DFT results

Q: What does r²SCAN give for Sr2HfZrO6 in P21/c (remark: without LO-TO splitting)?
A: The highest Γ-point phonon frequency is 800 cm⁻¹.